Computed values

[r²SCAN-D4//ωB97X-D3(BJ)] electron-attachment-induced fragmentation of gaseous Cr(OH) into OH⁻ and a neutral chromium atom (remark: not checked against measurements): reaction threshold energy from thermochemistry at 0 K = 2.00 eV
[HSE06 on r²SCAN geometries] amorphous In-Ga-Zn oxide (In:Ga:Zn = 10:1:1), O atom (bonded to 4 In; 3.74 Å from the defect) at interstitial H (charge -1; as a hydroxyl; nearest metals In at 2.6 Å, Ga at 2.6 Å, Ga at 2.8 Å, In at 2.8 Å and In at 3.1 Å) (remark: such values missed their lab check; a learned potential made the glass; it may ionize in a larger cell; metals trap two of the electrons, and in HSE06 such forms are almost never as stable as charge +1; includes a lasting rearrangement of the glass; the sign means little, as η is near 1): ¹⁷O C_Q = 1.69 MHz
[LAK on r²SCAN geometries] amorphous In-Ga-Zn oxide (In:Ga:Zn = 1:3:6), Zn atom (neighbours O at 1.87, 1.96 and 1.98 Å; nearest metal Zn at 2.86 Å; 1.7 Å from the defect) with the most spin in its sphere at an O vacancy (charge +1; the missing O was bonded to 1 Ga and 3 Zn; nearest metals Zn at 1.7 Å, Zn at 1.9 Å, Zn at 2.2 Å, Zn at 2.9 Å and Ga at 2.9 Å) (remark: not checked against measurements; a learned potential made the glass; the isotropic part lacks core polarization; this form is never the stable one in HSE06): isotropic value of the ⁶⁷Zn hyperfine A tensor = 162 MHz, smallest-magnitude principal value of the ⁶⁷Zn hyperfine tensor = 152 MHz, principal ⁶⁷Zn hyperfine coupling constant of intermediate magnitude = 155 MHz, largest-magnitude principal value of the ⁶⁷Zn hyperfine tensor = 180 MHz
[transition-state theory on optB88-vdW//r²SCAN+rVV10] amorphous HfO2 with 6.7 OH per nm², reaction O-[C4H12NSi]* + Hf(MeCp)2Me2 → O-Hf(MeCp)2Me* + [C4H12NSi]Me (Hf(MeCp)2Me2 = dimethylbis(methylcyclopentadienyl)hafnium) at a full inhibitor layer of bis(dimethylamino)dimethylsilane (bound by SiMe2(NMe2)2 + H* → SiC4H12N* + C2H7N; 1.7 per nm²), less one molecule per cell,, 1.19 nm² cell, gas at 10 Pa (remark: not checked against measurements; an unconfirmed saddle; one patch of a glass that a learned potential made; other bonds change too; with estimated vibrations): common logarithm of the forward reaction rate coefficient (per second, from the adsorbed state) at 250 °C = -16.7
[transition-state theory on ωB97M-V//r²SCAN+rVV10] a-Al2O3 slab with 7.2 surface OH per nm², H2 adsorbed on a full inhibitor layer of ethanol (bound by EtOH + OH* → C2H5O* + H2O; 5.4 per nm²), 1.11 nm² cell, gas at 10 Pa (remark: r2SCAN+rVV10 missed its lab check on layers' densities and losses; one patch of a glass that a learned potential made; the reference surface relaxed to a lower form; the slab has a lower form): log10 θ_eq of the intact molecule at 250 °C, neglecting reactions = -8.7
[HSE06 hybrid DFT] N on O's site in amorphous InGaZnO4, mean over 4 sites with 3 In + 1 Zn around the defect's anion, Fermi level at the conduction band minimum, against ½N2 and ½O2 (remark: a learned potential made the glass; not checked against measurements, and a related check on crystals missed): formation energy in charge state -1 = 3.77 eV
[r²SCAN+rVV10] clean (110) facet of Mo, Mo(CO)6 adsorbed on a full inhibitor layer of aniline (bound by aniline → C6H6N* + ½ H2; 2.6 per nm²), 1.54 nm² cell: closest O···H contact, O of the molecule to H of an inhibitor = 2.33 Å, h(Mo) of the precursor above the uppermost heavy atom of the unperturbed layer = 4.3 Å, net Bader charge of the adsorbed molecule = -0.05 e
[r2SCAN meta-GGA] amorphous In-Ga-Zn-O (In:Ga:Zn = 5:1:3), O atom (neighbours Ga at 1.84 Å (which has 4 O), Ga at 1.91 Å (3 O), In at 2.16 Å (6 O); 3.09 Å from the defect) at an O vacancy (charge 0; the missing O was bonded to 2 In, 1 Ga and 1 Zn; nearest metals Ga at 1.7 Å, Zn at 1.7 Å, In at 2.5 Å, In at 3.0 Å and Ga at 3.5 Å) (remark: such values missed their lab check; a learned potential made the glass): ¹⁷O C_Q = 4.98 MHz, electric field gradient asymmetry parameter = 0.46
[CCSD(T)//ωB97X-D3(BJ)] reaction SiH2Br2(g) + e⁻ → SiH2Br⁺(g) + Br(g) + 2e⁻ (remark: not checked against measurements): reaction threshold energy from thermochemistry at 0 K = 11.67 eV
[r²SCAN+rVV10] (101)-oriented α-cristobalite SiO2 with surface concentrations of 2.4 × 10¹⁴ OSi(CH3)3/cm² and 2.4 × 10¹⁴ OH/cm², Ru atom (in O4Ru; bonded to 4 O) of reacted RuO4 (turned into CH3O4Ru (with CH3 from the slab, on Si)), coverage 0.61 per nm² (remark: one of several forms of this termination; other products may be lower): smallest bond length d(Ru–O) = 1.67 Å, longest Ru–O bond = 1.87 Å, height above the topmost non-hydrogen atom of the adsorbate-free surface = -0.8 Å
[HSE06 on r²SCAN+rVV10 geometries] wurtzite-structure AlN containing 25 at.% magnesium and 8.33 at.% molybdenum relative to total cations, stress-free, one quasi-random Al32Mg12Mo4N48 cell (remark: this method missed its lab check): calculated E_g (counting any defect levels) = 0.93 eV
[r²SCAN-D4//ωB97X-D3(BJ)] electron-attachment-induced cleavage of vapor-phase InCl(OH) into neutral In(OH) and the atomic chlorine anion (remark: not checked against measurements): reaction threshold energy from thermochemistry at 0 K = -1.36 eV
[r2SCAN meta-GGA] vacant O site near the boundary between non-crystalline SiO2 and non-crystalline InGaZnO4 (model 2), 3.4 Å into the amorphous InGaZnO4 from interface 2, total charge 0, reaction: the O vacancy + H2 → 2 H on its cations (remark: one path at one site in one model; not checked against measurements): IS energy referenced to the separated reactants, neutral site and gas-phase H2 = 0.57 eV, saddle-point energy relative to the neutral site and H2 at infinite separation = 1.12 eV, final-state energy on the reaction path, measured from the unreacted neutral site and isolated H2 = 0.28 eV
[r²SCAN + T-matrix and Boltzmann transport] bixbyite In2O3, carbon at the oxygen position, charge -1, 1 unpaired electron, no free-carrier scattering, 1e20 defects/cm³ (remark: this method missed its lab check on dopants that give free carriers; the defect's scattering is probably a little low; leaves out scattering by the defect's spin or reorientation; the change in the bonds probably reaches beyond the atoms calculated): defect contribution to the mean phonon scattering rate at 0.5 THz = 0.029 ns⁻¹, defect contribution to the mean phonon scattering rate at 1 THz = 0.47 ns⁻¹, defect contribution to the mean phonon scattering rate at 1.5 THz = 2.6 ns⁻¹, defect contribution to the mean phonon scattering rate at 2 THz = 10 ns⁻¹, defect contribution to the mean phonon scattering rate at 3 THz = 38 ns⁻¹, defect contribution to the mean phonon scattering rate at 4 THz = 40 ns⁻¹
[ωB97M-V//PBE0-D3(BJ)] the gas-phase reaction Ge(NEt2)4 + H2O → Ge(NEt2)3(OH) + HNEt2 (remark: not checked against measurements): reaction enthalpy change, ΔH_rxn (298 K) = -24.0 kJ mol⁻¹, ΔG (298 K, 1 bar) = -41 kJ mol⁻¹, ΔG (500 K, 1 bar) = -53 kJ mol⁻¹, ΔG (700 K, 1 bar) = -65 kJ mol⁻¹
[r²SCAN+rVV10] V_O near the a-HfO2/1L-WSe2 interface, 3.5 Å into the amorphous HfO2 from interface 2, at a site bonded to 4 Hf (remark: one site in one model; one charge is only metastable; not converged with the cell's size; a lower structure may be missing; the same calculation in HSE06 missed its lab check): +2/+1 transition energy above the valence-band top of single-layer WSe2 = 2.10 eV
[PBEsol on r²SCAN geometries] tungsten vacancy in amorphous W50Si20N30, mean over sites (remark: not checked against measurements; a learned potential made the glass; sites were chosen for an easy hop of the host's atom): activation barrier for an adjacent W atom to fill the vacancy = 1.26 eV
[rev-vdW-DF2//r²SCAN+rVV10] amorphous TiO2 with 4.1 OH per nm², reaction O-H* + Ru(tmm)(CO)3 → O-Ru(CO)3(tmm·H)* (Ru(tmm)(CO)3 = tricarbonyl(trimethylenemethane)ruthenium) at a full inhibitor layer of ethanol (bound by EtOH + OH* → C2H5O* + H2O; 4.1 per nm²), less one molecule per cell,, 1.46 nm² cell (remark: not checked against measurements; one patch of a glass that a learned potential made): transition-state level, with the zero of energy at the separated reactants = 0.96 eV, activation energy from the adsorbed state = 1.48 eV, ΔE_TS = E_TS(with inhibitor) − E_TS(without inhibitor), best site on each surface = 0.61 eV, final-state energy with products adsorbed, relative to reactants at infinite separation = -0.21 eV
[RPBE//rev-vdW-DF2] Ir(CH3NC(CH3)NCH2) adsorbed on Al/Ir-terminated IrAl(110) (remark: the same calculation in rev-vdW-DF2 missed its lab check): ΔE_f [Ir(s), CH4(g), NH3(g), H2(g) reference] = 6.83 eV
[HSE06 on r²SCAN geometries] In-Zn-O in the amorphous phase (In:Zn at. ratio 1:3), Zn atom (bonded to 5 O at 2.01 to 2.20 Å), defect-free, quenched sample 3 (remark: such values missed their lab check; a learned potential made the glass): ⁶⁷Zn quadrupolar coupling constant C_Q = 12.3 MHz
[ωB97M-V//ωB97X-D3(BJ)] gas-phase dissociative electron attachment e⁻ + InMe2(GeH3) → InMe2 + GeH3⁻ (remark: not checked against measurements): reaction threshold energy from thermochemistry at 0 K = 0.98 eV
[DFT (PBEsol)] Ir (Fm-3m, no. 225), F on an interstitial site at the 90° (edge) 1/2⟨110⟩ dislocation, Burgers vector 1/2⟨110⟩, line along ⟨112⟩, glide plane (111), one defect per 9.4 Å of line: d_NN(F) in the bulk = 2 Å, Löwdin atomic charge on F (bulk) = -0.38 e
[HSE06 on r²SCAN+rVV10 geometries] a free-standing (100) film of 7 cation layers cut from antipolar orthorhombic (Pbca) Hf0.5Zr0.5O2, indexed on a 10.0 × 5.2 × 5.1 Å cell, Hf and Zr in alternate planes, bare (remark: not checked against measurements): surface energy (mean of both faces) = 1.90 J/m^2, relative energy with the bulk monoclinic (P21/c) phase set to zero = 505.6 meV per cation, bulk energy of the parent phase with respect to monoclinic P21/c bulk = 55.4 meV per cation, magnitude of the vacuum-level step across the film = 0.13 eV
[r2SCAN meta-GGA] one Ga interstitial in hydrogenated amorphous silicon carbide, a-SiC:H, at 42% H, charge +1, Fermi level at mid-gap, mean over cells' lowest sites (remark: not checked against measurements; the glass is a bond-switching model): dissolution energy relative to bulk Ga = 2.20 eV, formation energy with μ_Ga set to the energy of an isolated Ga atom = -0.64 eV
[scalar-relativistic r²SCAN] La–Ir pair (neutral atoms, isolated), lowest electronic state found, spin-unrestricted: net number of unpaired electrons at 0.9 Å = 0.00, net number of unpaired electrons at 1 Å = 0.00, net number of unpaired electrons at 1.1 Å = 0.00, net number of unpaired electrons at 1.2 Å = 0.00, net number of unpaired electrons at 1.3 Å = 0.00, net number of unpaired electrons at 1.4 Å = 0.00
[HSE06 on r²SCAN geometries] In-Zn-O in the amorphous phase (In:Zn at. ratio 1:5), In atom (bonded to 5 O; 3.43 Å from the defect) at an O vacancy (charge +2; the missing O was bonded to 4 Zn; nearest metals Zn at 1.9 Å, Zn at 2.0 Å, Zn at 2.1 Å, Zn at 2.5 Å and Zn at 2.9 Å) (remark: such values missed their lab check, which had only other elements; a learned potential made the glass): ¹¹⁵In nuclear quadrupole coupling constant (C_Q) = 204 MHz
[ωB97M-V/C-PCM//B3LYP-D4] the aqueous cleavage of the Si-N bond of Si(OH)3-NH2 (a cluster model of silicon nitride) by H2PO4⁻, 3 further explicit waters, etchant at 1 mol/L, associative path (remark: this method missed its lab check): G(reactant complex) − G(separated reactants) at 25 °C = 10.7 kJ mol⁻¹, G_rel of the 1st TS (forming Si–O bond, 25 °C, zero at separated reactants) = 25.2 kJ mol⁻¹, ΔG(separated reactants → intermediate adduct) at 25 °C = -33.6 kJ mol⁻¹, ΔG(isolated reactants → transition state 2) for cleavage of the Si–N bond at 25 °C = -10.2 kJ mol⁻¹, Gibbs free energy change from the separated reactants to the product complex at 25 °C = -47.8 kJ mol⁻¹
[rev-vdW-DF2] reaction cyclo[C(CH(CH3)2)CHCHC(CH3)(O)CHCH]* → cymene* + O* on Ru(10-15), cymene: p-cymene (remark: not checked against measurements): reaction energy at infinite separation of the adsorbed species = -1.36 eV
[DFT-LDA] Lu-doped, O-deficient anatase TiO2 (2 Lu_Ti + 1 V_O in 16 f.u.), lowest arrangement found, stress-free, space group Pm, the ideal anatase cell's axes a ≤ b, single domain at 0 K and fixed strain (remark: the same calculation in r2SCAN+rVV10 missed its lab check; functionals disagree on whether it's polar; the cell is polar, so this may be a frozen ferroelectric's response): effective k value along a over ±1 MV/cm = 57.7, change in a-axis polarization from 0 to 1 MV/cm = 5.02 μC cm⁻², energy storage density (ESD) for a field of 1 MV/cm parallel to a = 2.27 J/cm³
[transition-state theory on optB88-vdW//r²SCAN+rVV10] bare TiN(100), RuO4 adsorbed on a full inhibitor layer of 1,3-dimethylimidazol-2-ylidene (bound by IMe → C5H7N2* + ½ H2; 3.4 per nm²), less one molecule per cell,, 1.78 nm² cell, gas at 10 Pa (remark: not checked against measurements; its electronic state is in doubt; with estimated vibrations): log10 θ_eq of the intact molecule at 250 °C, neglecting reactions = 0.0
[ωB97X-D3(BJ)] gaseous Ge(NH2)4⁺, doublet, cation of: tetraaminogermane: min. Ge-N distance (centre to ligand) = 1.772 Å, longest Ge(center)–N(ligand) distance = 1.865 Å, min ∠N-Ge-N = 85 °, max. bond angle N-Ge-N = 123 °
[DFT-LDA] wurtzite GaN with Ca on 6.25% of the cation sites and compensating vacancies on 2.08% of the N sites, stress-free, one quasi-random Ga45Ca3N47 cell (remark: not checked against measurements): lattice parameter a = 3.189 Å, c-axis lattice constant = 5.171 Å